DFT results

compound	space group	system	method	remark	result
beta-silicon nitride	P63/m	Si_{N}–C_{N}, charge 0, on the N site with 3 Si at 1.73 Å, atom: C with 4 Si at 1.86 to 1.93 Å, part of the defect	HSE06 ΔSCF on r²SCAN geometries	such values missed their lab check	C 1s core-level shift with respect to C_Si in the 0 charge state -6.74 eV
dried amorphous SiO2, with strained, exposed Si and 1.4 free OH per nm²	-	C atom (in C7H5CoO2; bonded to O and Co, and to O of the surface) of reacted CoCp(CO)2 (inserted into a surface Si-O bond), coverage 0.69 per nm²	PBEsol ΔSCF on r²SCAN+rVV10 geometries	not checked against measurements; one small patch, and a learned potential made the glass; the surface is metastable, as it has a lower form; other products may be lower	core-level C 1s binding-energy shift (relative to C bonded to O and Co in gaseous CoCp(CO)2) 0.71 eV
0.25 ML O(hcp)/Ru(0001)-(2×2)	-	C atom (bonded to 3 H and N; one of 3 alike) of intact adsorbed NMe3, at a coverage of 0.99/nm²	RPBE ΔSCF on r²SCAN+rVV10 geometries	not checked against measurements	core-level C 1s binding-energy shift (relative to C bonded to 3 H and N in gaseous NMe3, after adding the adsorbate-free surface's work function) -0.86 eV
clean (0001) face of Al2O3 in the alpha phase	-	C atom (in C4H10Ga; bonded to 2 H, C and Ga, and to Al of the surface) of reacted GaEt3 (split into C4H10Ga (on Al and O) and C2H5 (on Al)), at a coverage of 0.73/nm²	PBEsol ΔSCF on r²SCAN+rVV10 geometries	not checked against measurements; other products may be lower	core-level C 1s binding-energy shift (relative to C bonded to 2 H, C and Ga in gaseous GaEt3) 0.04 eV
bare Cu(111)	-	C atom (bonded to H, O and C) of intact adsorbed MeCHO, coverage 1.14 per nm²	r²SCAN ΔSCF on r²SCAN+rVV10 geometries	not checked against measurements	core-level C 1s binding-energy shift (relative to C bonded to H, O and C in gaseous MeCHO, after adding the adsorbate-free surface's work function) -3.34 eV; initial-state part of the C 1s shift (relative to C bonded to H, O and C in gaseous MeCHO, after adding the adsorbate-free surface's work function) 1.66 eV; final-state (screening) part of the C 1s shift (relative to C bonded to H, O and C in gaseous MeCHO, after adding the adsorbate-free surface's work function) -5.00 eV
bare amorphous InGaZnO4	-	C atom (bonded to 3 H and C) of intact adsorbed EtOH, coverage 0.86 per nm²	HSE06 ΔSCF on r²SCAN+rVV10 geometries	not checked against measurements; one small patch, and a learned potential made the glass	core-level C 1s binding-energy shift (relative to C bonded to 3 H and C in gaseous EtOH) 0.17 eV
bare RuAl(110)	-	C atom (bonded to H and 2 C, and to Ru of the surface; one of 2 alike) of intact adsorbed Pt(MeCp)Me3, coverage 1.00 per nm²	PBEsol ΔSCF on r²SCAN+rVV10 geometries	not checked against measurements; partly dissociated, with a bond stretched by over 18%; at best metastable, as a reacted form is lower	core-level C 1s binding-energy shift (relative to C bonded to H, 2 C and Pt in gaseous Pt(MeCp)Me3, 1.41, 1.43 and 2.33 Å from its heavy neighbours, after adding the adsorbate-free surface's work function) -1.64 eV
monoclinic HfO2(-111) hydroxylated to 2.3 bridged and 2.3 terminal OH groups/nm²	-	C atom (in C6H16HfN2; bonded to 3 H and N; C-N 1.47 Å) of the adsorbed product of the step O-H* + O-Hf(NEtMe)3* → (O)2Hf(NEtMe)2* + HNEtMe (earlier: Hf(NEtMe)4 binds at O-H and loses NEtMe as HNEtMe), at a coverage of 0.76/nm²	r²SCAN ΔSCF on r²SCAN+rVV10 geometries	not checked against measurements; the product may have lower forms	XPS chemical shift of C 1s referenced to C bonded to 3 H and one N in TEMAHf vapor -0.95 eV; initial-state term ΔE_init of the C 1s binding-energy shift from C with 3 H and one N as nearest neighbours in Hf(NEtMe)4 vapour 0.00 eV; screening contribution to the C 1s binding energy shift with respect to C bound to 3 H and N in gaseous TEMAH -0.95 eV
uncovered (110) face of tungsten	-	C atom (bonded to 3 H and S) of intact adsorbed MeSH, at a coverage of 0.88/nm²	PBEsol ΔSCF on r²SCAN+rVV10 geometries	not checked against measurements; at best metastable, as a reacted form is lower	core-level C 1s binding-energy shift (relative to C bonded to 3 H and S in gaseous MeSH, after adding the adsorbate-free surface's work function) -1.71 eV
carbon (C)	Fd-3m	Se_{C}, charge 0, atom: C with 4 C at 1.53 to 1.55 Å, 2.7 Å from the defect	r²SCAN ΔSCF	such values missed their lab check	C 1s BE shift vs. pristine crystal 0.29 eV; initial-state contribution to the C 1s core-level shift relative to the perfect crystal 0.35 eV; final-state contribution to the C 1s core-level shift relative to the perfect crystal -0.06 eV
clean anatase TiO2(101)	-	C atom (bonded to H and 2 O) of intact adsorbed HCOOH, at a coverage of 0.86/nm²	r²SCAN ΔSCF on r²SCAN+rVV10 geometries	not checked against measurements; less sure, as electrons probably drifted into a level that the hole pulls down	C 1s core-level shift relative to C bonded to H and 2 O in gas-phase HCOOH -0.79 eV; final-state (screening) part of the C 1s shift (relative to C bonded to H and 2 O in gaseous HCOOH) -1.96 eV
diamond cubic Si	Fd-3m	interstitial C next to interstitial H, charge -1, atom: C with 1 H at 1.10 Å and 3 Si at 1.88 to 1.89 Å, part of the defect	PBEsol ΔSCF on r²SCAN geometries	such values missed their lab check; one k-point can split like atoms by about 0.3 eV	C 1s core-level shift with respect to C_Si in the 0 charge state -1.39 eV
tungstenite (tungsten disulfide)	P63/mmc	C_{S}–C_{S}, 2H polytype, at the measured lattice, charge -2, atom: C with 1 C at 1.74 Å and 3 W at 2.03 Å, part of the defect	PBEsol ΔSCF on r²SCAN geometries	such values missed their lab check	C 1s core-level shift with respect to C_S in the -2 charge state 0.79 eV
uncovered (111) face of rhodium	-	C atom (bonded to O and 2 C, and to Rh of the surface; C-O 1.36 Å, C-C 1.47 to 1.51 Å, C-surface Rh 2.16 Å) of intact adsorbed acetylacetone (enol), at a coverage of 1.01/nm²	r²SCAN ΔSCF on r²SCAN+rVV10 geometries	not checked against measurements	core-level C 1s binding-energy shift (relative to C bonded to O and 2 C in gaseous Hacac, 1.25, 1.43 and 1.50 Å from its heavy neighbours, after adding the adsorbate-free surface's work function) -2.58 eV; initial-state part of the C 1s shift (relative to C bonded to O and 2 C in gaseous Hacac, 1.25, 1.43 and 1.50 Å from its heavy neighbours, after adding the adsorbate-free surface's work function) 0.77 eV; final-state (screening) part of the C 1s shift (relative to C bonded to O and 2 C in gaseous Hacac, 1.25, 1.43 and 1.50 Å from its heavy neighbours, after adding the adsorbate-free surface's work function) -3.35 eV
CoSi2(111) (bare, Si-Co-Si termination)	-	C atom (bonded to 3 H and C; one of 2 alike) of intact adsorbed iPrOH, at a coverage of 0.91/nm²	PBEsol ΔSCF on r²SCAN+rVV10 geometries	not checked against measurements; the hole is probably overscreened in this small cell	core-level C 1s binding-energy shift (relative to C bonded to 3 H and C in gaseous iPrOH, after adding the adsorbate-free surface's work function) 0.09 eV
Al2O3/4H-SiC(0001) interface	-	C atom (bonded to 1 O at 1.46 Å and 3 Si at 1.88 to 1.90 Å; 1.0 Å into the 4H-SiC from the interface at the C face (000-1) of 4H-SiC) in a stack	HSE06 ΔSCF	atoms' shifts narrowly missed their lab check; one small model of the interface	C 1s chemical shift from the average binding energy in the bulk-like region of the 4H-SiC 1.71 eV
clean (110)-oriented NiAl surface	-	C atom (bonded to N and 2 C; 3.2 Å above the adsorbate-free surface's top heavy atom) of intact adsorbed benzotriazole, at a coverage of 1.08/nm²	r²SCAN ΔSCF on r²SCAN+rVV10 geometries	not checked against measurements	core-level C 1s binding-energy shift (relative to C bonded to N and 2 C in gaseous benzotriazole, 1.38, 1.40 and 1.41 Å from its heavy neighbours, after adding the adsorbate-free surface's work function) -0.36 eV; initial-state part of the C 1s shift (relative to C bonded to N and 2 C in gaseous benzotriazole, 1.38, 1.40 and 1.41 Å from its heavy neighbours, after adding the adsorbate-free surface's work function) 2.07 eV; final-state (screening) part of the C 1s shift (relative to C bonded to N and 2 C in gaseous benzotriazole, 1.38, 1.40 and 1.41 Å from its heavy neighbours, after adding the adsorbate-free surface's work function) -2.43 eV
O(2×1)/Mo(110) with threefold-hollow adsorption at θ_O = 0.5	-	C atom (bonded to 3 H and C) of intact adsorbed EtI, at a coverage of 0.89/nm²	RPBE ΔSCF on r²SCAN+rVV10 geometries	not checked against measurements	core-level C 1s binding-energy shift (relative to C bonded to 3 H and C in gaseous EtI, after adding the adsorbate-free surface's work function) -1.07 eV
4H-silicon carbide	P63mc	O_{i}, 4H polytype, charge 0, on the C site with 4 Si at 1.88 to 1.90 Å, atom: C with 1 O at 1.41 Å and 3 Si at 1.84 to 1.87 Å, 1.4 Å from the defect	r²SCAN ΔSCF	such values missed their lab check	C 1s XPS chemical shift vs. the equivalent site in the defect-free crystal 0.96 eV; C 1s BE shift referenced to the mean over C sites in the pristine host 0.93 eV; initial-state contribution to the C 1s core-level shift relative to the same site in the perfect crystal 0.73 eV; final-state relaxation contribution to the C 1s BE shift from the perfect-lattice value at the same site 0.23 eV
Ir(111), with a quarter layer of O in fcc hollows (2×2)	-	C atom (bonded to 3 H and C; 2.4 Å above the adsorbate-free surface's top heavy atom) of intact adsorbed C2H6, coverage 0.98 per nm²	PBEsol ΔSCF on r²SCAN+rVV10 geometries	not checked against measurements	vacuum-referenced C 1s binding-energy shift (work function of the adsorbate-free surface added) vs. gas-phase C2H6 (C bonded to 3 H and C) -1.18 eV